When gaseous Fe(C10H16NO2)(hmds) (C10H16NO2 has SMILES CC([O-])=CC(C)=NCC1CCCO1) (from the crystal with space group P21/c, 4 formula units per primitive cell) is calculated with r²SCAN on an unrelaxed geometry taken from a crystal, the energy of S = 1 above S = 2 is 100 kJ/mol and the energy of S = 0 above S = 2 is 260 kJ/mol.